We ran PBE0-D3(BJ)//ωB97X-D3(BJ) on the reactant complex of the gas-phase oxidative addition Rh(C2H4)(acac) + H2S → RhH(C2H4)(acac)(SH) (singlet; acac: acetylacetonate) (remark: not checked against measurements) and found that its relative enthalpy at 298 K (vs. separated reactants) is -131.9 kJ mol⁻¹.
We ran ωB97M-V//ωB97X-D3(BJ) on the reactant adduct in the vapor-phase ligand-exchange step BBr(CH3)2 + Al(CH3)3 → B(CH3)3 + Al(CH3)2Br (singlet) (remark: not checked against measurements) and found that its relative enthalpy at 298 K (vs. separated reactants) is -31.5 kJ mol⁻¹.